Calculated properties

rev-vdW-DF2 predicts that Ta-substituted Al3Ta(110) (Al-terminated, one Al → Ta, site depth 5.3 Å) has a Δz of Ta from the topmost clean-surface atoms (positive outward) of -5.29 angstrom, an off-site displacement of Ta of 0.05 angstrom, a Ta–Al nearest-neighbour distance of 2.76 angstrom, a nearest Ta–Ta distance for the Ta atom of 2.84 angstrom, an atoms-in-molecules (AIM) charge of tantalum of -0.27 e and a maximum host-atom displacement of 0.11 angstrom. rev-vdW-DF2 predicts that substitutional Ta at a lattice site 2.3 Å below the stepped Ru(10-15) surface has a Δz of Ta from the topmost clean-surface atoms (positive outward) of -2.24 angstrom, an off-site displacement of Ta of 0.05 angstrom, a Ta–Ru nearest-neighbour distance of 2.55 angstrom, an atoms-in-molecules (AIM) charge of tantalum of 1.29 e and a maximum host-atom displacement of 0.08 angstrom. rev-vdW-DF2 gives Ta_Rh in Rh(110) (site depth 4.0 Å) a Δz of Ta from the topmost clean-surface atoms (positive outward) of -3.89 angstrom, an off-site displacement of Ta of 0.06 angstrom, a Ta–Rh nearest-neighbour distance of 2.67 angstrom, an atoms-in-molecules (AIM) charge of tantalum of 1.47 e and a maximum host-atom displacement of 0.10 angstrom. rev-vdW-DF2 predicts that a single Ta-for-W substitution 5.1 Å under the terminating Si plane of tetragonal WSi2(112) has a Δz of Ta from the topmost clean-surface atoms (positive outward) of -5.10 angstrom, an off-site displacement of Ta of 0.01 angstrom, a Ta–Si nearest-neighbour distance of 2.61 angstrom, an atoms-in-molecules (AIM) charge of tantalum of 0.77 e and a maximum host-atom displacement of 0.17 angstrom. rev-vdW-DF2 predicts that Ta in place of one Si atom 0.5 Å below the Si-terminated tetragonal MoSi2(112) surface has a Δz of Ta from the topmost clean-surface atoms (positive outward) of -0.49 angstrom, an off-site displacement of Ta of 0.41 angstrom, a Ta–Si nearest-neighbour distance of 2.47 angstrom, a Ta–Mo nearest-neighbour distance of 2.64 angstrom, an atoms-in-molecules (AIM) charge of tantalum of 0.78 e and a maximum host-atom displacement of 0.44 angstrom. rev-vdW-DF2 gives Ta in place of one Al atom 5.8 Å below the Al-terminated RuAl(100) surface a Δz of Ta from the topmost clean-surface atoms (positive outward) of -5.77 angstrom, an off-site displacement of Ta of 0.03 angstrom, a Ta–Ru nearest-neighbour distance of 2.63 angstrom, a Ta–Al nearest-neighbour distance of 3.00 angstrom, an atoms-in-molecules (AIM) charge of tantalum of 1.25 e and a maximum host-atom displacement of 0.07 angstrom. rev-vdW-DF2 predicts that the Al3Ti(110) slab with one Ta atom substituted at the Ti site 1.3 Å below its Al-terminated surface has a Δz of Ta from the topmost clean-surface atoms (positive outward) of -1.28 angstrom, an off-site displacement of Ta of 0.03 angstrom, a Ta–Al nearest-neighbour distance of 2.71 angstrom, an atoms-in-molecules (AIM) charge of tantalum of -0.56 e and a maximum host-atom displacement of 0.03 angstrom. rev-vdW-DF2 gives Ta substituting for one Co atom at a depth of 0.1 Å in Co/Si-terminated CoSi(100) a Δz of Ta from the topmost clean-surface atoms (positive outward) of 0.45 angstrom, an off-site displacement of Ta of 0.51 angstrom, a Ta–Si nearest-neighbour distance of 2.48 angstrom, a Ta–Co nearest-neighbour distance of 2.84 angstrom, an atoms-in-molecules (AIM) charge of tantalum of 0.71 e and a maximum host-atom displacement of 0.19 angstrom. rev-vdW-DF2 gives a single Ta_Al defect 4.7 Å beneath the Al-terminated (001) surface of θ-CuAl2 a Δz of Ta from the topmost clean-surface atoms (positive outward) of -4.70 angstrom, an off-site displacement of Ta of 0.20 angstrom, a Ta–Al nearest-neighbour distance of 2.67 angstrom, a Ta–Cu nearest-neighbour distance of 2.67 angstrom, an atoms-in-molecules (AIM) charge of tantalum of 0.04 e and a maximum host-atom displacement of 0.17 angstrom. rev-vdW-DF2 gives Ta-substituted IrSi(011) (Si-terminated, one Si → Ta, site depth 4.5 Å) (lattice parameters b < a < c) (remark: a whole plane shifted sideways, so it may depend on the slab's size) a Δz of Ta from the topmost clean-surface atoms (positive outward) of -4.51 angstrom, an off-site displacement of Ta of 0.59 angstrom, a Ta–Ir nearest-neighbour distance of 2.48 angstrom, a Ta–Si nearest-neighbour distance of 2.90 angstrom, an atoms-in-molecules (AIM) charge of tantalum of 1.53 e and a maximum host-atom displacement of 0.65 angstrom. rev-vdW-DF2 predicts that Ta in place of one Ir atom in the top plane of the Ir(100) surface (remark: the real surface reconstructs, unlike this one) has a Δz of Ta from the topmost clean-surface atoms (positive outward) of 0.12 angstrom, an off-site displacement of Ta of 0.12 angstrom, a Ta–Ir nearest-neighbour distance of 2.70 angstrom, an atoms-in-molecules (AIM) charge of tantalum of 1.38 e and a maximum host-atom displacement of 0.05 angstrom. rev-vdW-DF2 gives Ta substituting for one Mo atom in the first layer of the Mo(100) surface a Δz of Ta from the topmost clean-surface atoms (positive outward) of 0.10 angstrom, an off-site displacement of Ta of 0.11 angstrom, a Ta–Mo nearest-neighbour distance of 2.60 angstrom, an atoms-in-molecules (AIM) charge of tantalum of 0.33 e and a maximum host-atom displacement of 0.03 angstrom.